[r2SCAN] HfZrC [C2/m], (101) surface: surface energy σ = 1.9 J/m2
[r2SCAN] YCu2Si2 [I4/mmm], (112) surface: surface energy σ = 1.5 J/m2
[r2SCAN] Sr2CuGeSi2 [Fmmm], (012) surface: surface energy σ = 0.9 J/m2
[r2SCAN+rVV10] orthorhombic InS(100) surface: surface energy σ = 0.7 J/m2
[r2SCAN+rVV10] LiAgCl4(11-2) surface [C2/c]: surface energy σ = 0.3 J/m2
[r2SCAN] ordered Hg0.2Cd0.8Te(11-20) surface [R3m]: surface energy σ = 0.2 J/m2
[PBEsol] Hf3Co2In3(10-10) surface [P-62m], NSP calculation: surface energy σ = 1.6 J/m2
[r2SCAN] LiSbO3(01-12) surface [R3c] (remark: may be polar): surface energy σ = 1.6 J/m2
[r2SCAN] Lu5SbTe5(010) surface [C2/m]: surface energy σ = 0.4 J/m2
[r2SCAN+rVV10] KBa4O5 [I4/m], (310) surface: surface energy σ = 0.5 J/m2
[r2SCAN] thortveitite-type Ca2As2O7(111) surface: surface energy σ = 0.8 J/m2
[r2SCAN] Ho3CrO6(21-31) surface [R-3]: surface energy σ = 1.4 J/m2
[r2SCAN] V2B [I4/m], (103) surface: surface energy σ = 3.6 J/m2
[r2SCAN+rVV10] RbAg2AsS4(100) surface [I-42m]: surface energy σ = 0.3 J/m2
[r2SCAN+rVV10] hexagonal InGaO3(10-11) surface [P6_3/mmc]: surface energy σ = 1.6 J/m2
[r2SCAN] Ti2Ni3P3(410) surface [Pnma], NSP calculation: surface energy σ = 1.6 J/m2
[r2SCAN+rVV10] TiSnTe4(010) surface [Cmc2_1]: surface energy σ = 0.2 J/m2
[r2SCAN+rVV10] NaSbI4(110) surface [P2/c]: surface energy σ = 0.2 J/m2
[r2SCAN] Ta5Ge3 [I4/mcm], (111) surface: surface energy σ = 2.2 J/m2
[r2SCAN] Cs4PaO5(101) surface [I4]: surface energy σ = 0.3 J/m2
[r2SCAN] La5Au2 [C2/c], (30-1) surface: surface energy σ = 0.9 J/m2
[r2SCAN+rVV10] Ta7W(10-11) surface [R-3m]: surface energy σ = 3.1 J/m2
[r2SCAN] BaMg5Al2 [Immm], (110) surface: surface energy σ = 0.8 J/m2
[r2SCAN] Nb5Sn [Cmmm], (010) surface: surface energy σ = 1.8 J/m2